Calculated properties

Within HSE, Te substituting for Se in a sheet of Ni2SeS3 (1 in 6) is found to have a computed largest energy gap near the Fermi level of 0.770 eV and a computed gap between the highest occupied and lowest unoccupied levels of 0.770 eV.
Te substituting for As in a sheet of GeAsSe (1 in 12) was studied in HSE, where its computed largest energy gap near the Fermi level equals 1.286 eV and its computed gap between the highest occupied and lowest unoccupied levels equals 0.000 eV.